First-principles data

1. P4/nmm LaOF(001) on P63/mmc YSF(10-10), fit 2: r2SCAN+rVV10 separation work 1.31 J/m², shortest interatomic distance across the interface 2.12 Å, dipole-induced potential shift at the interface -0.536 eV
2. fcc Au(110)/tetragonal CuGaTe$_{2}$(110): r2SCAN+rVV10 (remark: this method failed a lab check: work of separation) separation work 1.21 J/m²
3. rhombohedral B(11$\bar{2}$0)/cubic TiNiSn(110) interface: r2SCAN+rVV10 with HSE06 band edges valence-band edge of B above that of TiNiSn 0.692 eV, conduction-band edge of B above that of TiNiSn 2.15 eV
4. Cmcm ZrSi2(010) on Fm-3m GeTe(100): r2SCAN+rVV10 shortest interatomic distance across the interface 2.60 Å, dipole-induced potential shift at the interface -0.704 eV
5. fergusonite GdNbO$_{4}$(010)/TiO$_{2}$(100) (P4$_{2}$/mnm) interface: r2SCAN+rVV10 with HSE06 band edges (remark: 4f levels left out) valence-band edge of GdNbO$_{4}$ above that of TiO$_{2}$ -0.500 eV, conduction-band edge of GdNbO$_{4}$ above that of TiO$_{2}$ 1.31 eV
6. cubic Li$_{2}$S(110)/tetragonal CuInS$_{2}$(110): r2SCAN+rVV10 separation work 1.19 J/m², shortest interatomic distance across the interface 2.35 Å, dipole-induced potential shift at the interface -1.12 eV
7. FeB-type HfSi (Pnma): DFT (r2SCAN) E$_{f}$ -0.9 eV/atom [expt.: formation enthalpy -142.26 kJ/mol]
8. rock-salt PaN: DFT (r2SCAN) lattice mismatch strain on ZnO(0001) (best symmetry-preserving match) 6.8 %, MCIA on ZnO(0001) (mismatch ≤ 2%) 109 Å², in-plane strain for the best simple symmetry-conserving match to (0001)-oriented ZnO 7.5 %, misfit strain for the best simple lattice match to ZnO(0001) 7.5 %
9. W$_{2}$VTi (Fm$\bar{3}$m): DFT (r2SCAN) net magnetic moment μ 0.0 μ_B/atom
10. interface between La(001) and LiYF$_{4}$(112): r2SCAN+rVV10 (remark: this method failed a lab check: a work of adhesion's change between two substrates) ideal work of separation (W$_{sep}$) 0.670 J/m², work of adhesion (limited to the metal's work of cohesion) 0.672 J/m², Young–Dupré contact angle 102 °
11. rhombohedral NaHoS$_{2}$(10$\bar{1}$4)/cubic AlAs(100): r2SCAN+rVV10 separation work 0.969 J/m², shortest interatomic distance across the interface 2.37 Å, dipole-induced potential shift at the interface -1.69 eV
12. junction between In$_{x}$Ga$_{1-x}$As (x = 0.0625) and AlP, coherently strained to (110)-oriented GaAs$_{0.1875}$P$_{0.8125}$: HSE06 + spin-orbit coupling conduction-band edge of AlP above that of In$_{0.0625}$Ga$_{0.9375}$As -0.301 eV, valence-band edge of In$_{0.0625}$Ga$_{0.9375}$As above that of AlP 1.37 eV, computed E$_{g}$(In$_{0.0625}$Ga$_{0.9375}$As) 1.17 eV, computed E$_{g}$(AlP) 2.24 eV
13. PtSeS/MoTe$_{2}$ bilayer: r2SCAN+rVV10 interlayer binding energy 16.3 meV/Å^2, separation between the two sheets 3.56 Å, interface dipole (ID) 0.261 eV
14. trigonal BaSb$_{2}$O$_{6}$(11$\bar{2}$0) covered by tetragonal V$_{3}$B$_{2}$(100): r2SCAN+rVV10 with HSE06 band edges (remark: this method failed a lab check: a barrier's change between two metals on one substrate) Φ$_{Bn}$ 0.233 eV, Φ$_{Bp}$ 4.63 eV
15. Rh(001) on Ga2O3(010) (β-gallia structure): r2SCAN+rVV10 (remark: this method failed a lab check: a work of adhesion's change between two substrates) ideal work of separation (W$_{sep}$) 2.51 J/m², work of adhesion (limited to the metal's work of cohesion) 2.51 J/m², Young–Dupré contact angle 101 °
16. monolayer WSSe (Se side down) on ZrN(100): r2SCAN+rVV10 with HSE06 band edges (remark: this method failed a lab check: a barrier's change between two contacts, against spectra) Φ$_{Bn}$ 0.288 eV, Φ$_{Bp}$ 1.64 eV
17. Aem2 Ta3S2(010) on Fm-3m LiBr(110), fit 2: r2SCAN+rVV10 (remark: this method failed a lab check: work of separation) separation work 0.230 J/m²
18. CaErIr2 (P4/mmm), (201) surface: DFT (r2SCAN) E$_{vac}$ − E$_{F}$ 2.7 eV
19. Nb$_{6}$CN$_{2}$ (P312): r2SCAN+rVV10 E$_{f}$ -1.0 eV/atom
20. Mo on InGaAs$_{2}$(110): DFT (r2SCAN) γ$_{int}$ 1.28 J/m²
21. rhombohedral GaBO$_{3}$(10$\bar{1}$1) covered by cubic LiZn(100): r2SCAN+rVV10 with HSE06 band edges (remark: this method failed a lab check: a barrier's change between two metals on one substrate) Φ$_{Bn}$ 0.891 eV, Φ$_{Bp}$ 5.42 eV
22. rhombohedral InF$_{3}$(0001)/cubic Si(111) interface: r2SCAN+rVV10 with HSE06 band edges valence-band edge of InF$_{3}$ above that of Si -5.42 eV, conduction-band edge of InF$_{3}$ above that of Si -0.0961 eV
23. B2 VTc(110)/tetragonal SnF$_{4}$(001), fit 2: r2SCAN+rVV10 (remark: this method failed a lab check: work of separation) separation work 2.17 J/m²
24. 1L Bi$_{2}$Te$_{3}$ supported on Pt(111): r2SCAN+rVV10 with HSE06 band edges (remark: this method failed a lab check: a barrier's change between two contacts, against spectra) Φ$_{Bp}$ 1.12 eV